Simulation summary

With DFT (r2SCAN), we obtain for NdNiSi2 (Cmcm) a volume of 17.2 Å³/atom.
Calculations on CaNbO4 (P-1) with DFT (r2SCAN) yield an elastic constant (C24) of 8.2 GPa, an elastic constant (C25) of 5.0 GPa, an elastic constant (C26) of -9.8 GPa, an elastic constant (C34) of 28.6 GPa, an elastic constant (C35) of 16.0 GPa and an elastic constant (C36) of 8.1 GPa.
Calculations on AcRePO (P4/nmm) with DFT (r2SCAN) yield an energy of formation of -1.92 eV/atom.
Calculations on FeGaV6 (Pm-3) with DFT (r2SCAN) yield a plasma frequency of 3.10 eV, a rms Fermi velocity of 2.73 ×10⁵ m/s, a resistivity times mean free path of 15.0 ×10⁻¹⁶ Ω m² and a spin polarisation of current of -28 %.